First-principles data

Compound & Symmetry & Method & Onset of direct absorption at 10 per μm [eV] & Direct absorption at 589 nm [per μm] & Efficiency of an ideal solar cell 0.5 μm thick by direct absorption [%] \\
\hline
Fr₂LiPuI₆ & Fm3̄m & r2SCAN+rVV10 shifted to the HSE06 gap & 5.19 & 0.00 & 1.0 \\